Simulation summary

orthorhombic Fe1 Ir1 O4 (space group #65)
functional: r2SCAN
magnetization M: 0.5 Bohr magnetons per atom

monoclinic Al1 Ge1 Zr2 (space group #11)
functional: r2SCAN
magnetization M: 0.0 Bohr magnetons per atom

trigonal Co1 Pd1 Sb2 (space group #164)
functional: r2SCAN
magnetization M: 0.0 Bohr magnetons per atom

PrNiBi2 (space group P4/nmm)
functional: r2SCAN
remark: 4f moments left out
magnetization M: 0.0 Bohr magnetons per atom